DFT results

PBEsol+D3 gives BaMgSbH [P4/nmm] a reciprocal of the direction-averaged inverse hole effective mass of 0.331 mₑ, a modulus of rigidity (Hill average) of 26.59 GPa, a Young's modulus (Voigt–Reuss–Hill average) of 64.19 GPa, an elastic tensor component C11 of 89.73 GPa and an elastic tensor component C12 of 17.37 GPa. PBEsol predicts that alpha-magnesium sesquicarbide (at 3 GPa) (remark: doubtful) has a reciprocal of the direction-averaged inverse hole effective mass of 1.257 mₑ.